Simulation summary

Compound, Space group, Case, Functional, Result, experimental value
Co2ZnGe, Fm-3m, "(110) surface, 8.0 Å film", GGA-PBEsol, surface energy 1.64 J m-2, -
wurtzite SiGe, P63mc, "point defect In_{Si}, 1 in 18", DFT-LDA, calculated largest energy gap near the Fermi level 0.225 eV; calculated energy gap between occupied and unoccupied states 0.000 eV, "Si0.5Ge0.5 (alloy, amorphous): optical gap = 1.45 eV (film, hydrogenated a-Si,Ge:H, about 50 at.% Ge, glow discharge, Tauc plot)"